{"formula": "gaseous P2⁻", "case": "doublet, anion of: diphosphorus", "xc": "ωB97X-D3(BJ)", "Hirshfeld charge on each P atom [e]": -0.50, "Hirshfeld spin population on each P atom": 0.50}
{"formula": "gaseous P4⁺", "case": "doublet, cation of: tetraphosphorus", "xc": "ωB97X-D3(BJ)", "Hirshfeld charge on each P atom [e]": 0.25, "Hirshfeld spin population on each P atom": 0.25}